Computed values

formula; case; functional; remark; core-level Te 3d5/2 binding energy (from the vacuum level, calibrated to one measured line) [eV]
gaseous diethyltellurium (TeEt2); Te atom (bonded to 2 C), isolated molecule; RPBE ΔSCF on r²SCAN+rVV10 geometries; "its lab check passed, but lacked some of these elements; its calibration, in a metal, may not carry over"; 579.14